Calculated properties

## Ba3InS4Cl (I4/mcm)
r2SCAN results
theoretical widest gap near the Fermi level: 3.308 eV
theoretical gap between filled and empty levels: 3.308 eV

## orthorhombic Ba2MnS3 (Pnma, no. 62), neutral missing barium atom (V_Ba) (10-fold site), supercell size: 48 atoms, reference: pure elements
PBEsol results
remark: not the ground state
formation energy: 5.24 eV

## tetragonal Hf2PdAu3 (110) surface (P4mm, no. 99), t_film = 4.9 Å
HISS results
work function: 4.57 eV

## Mg4Au3Ga (P4/mmm)
rMS-RPBEl results
density of states within about 0.4 eV of the Fermi level: 0.301 states/eV per atom